Calculated properties

r2SCAN gives a (010) slab of FeNi5Al2 (Pbam) a work function φ of 4.34 eV.
an optimally tuned hybrid (PBE-based) gives CuTaO3 (C2/m) a tuned short-range exact-exchange admixture of 30.2 % and a spread of the WF selected for tuning of 0.87 Å².
the study of adsorption in HSE06 (starting from r²SCAN+rVV10's structures) gives a (100) slab of CdUF6 (Fm-3m) an adsorption energy E_ads of CO calculated with the HSE06 hybrid functional of -0.26 eV.
r2SCAN gives Sc6MoO12 (R-3) a position of the strongest Raman peak above 50 cm⁻¹ of 804 cm⁻¹, a scattering efficiency S of the strongest band at Raman shifts above 50 cm⁻¹ of 723.5 10⁻⁹ per cm and steradian, a differential Raman cross-section per unit volume summed over all non-LO lines above 50 cm⁻¹ of 1865.8 10⁻⁹ per cm and steradian, an area of the most intense Raman band as a percentage of the total spectral area of 39 % and a highest Γ-point phonon frequency without LO–TO splitting of 804 cm⁻¹.